Formula  Symmetry  Case  Functional  Theoretical band gap [eV]
Hg₃Zn₃S₂Se₄  P3m1  -  LDA  0.00
NbMnCoPt  Pmmm  -  GAM  0.00
Hf₂Ni₂AlAs  I-42d  ε_[001] = +1%, uniaxial  r2SCAN+rVV10  0.65
ordered CuIn₀.₅Ga₀.₅Se₂  I-4  -  HSE06  2.31
HfTa₂Ge₂  P4/mbm  ε_[110] = +1%, uniaxial  HSE06  0.00
Ta₂WSiC₄  P3m1  +1.5% isotropic strain within the (0001) plane  MS-PBEl  0.00
Ga₂AlAs₃  Cmc2₁  -  HSE06  1.74
TiFeGa  I4mm  -  BLYP  0.00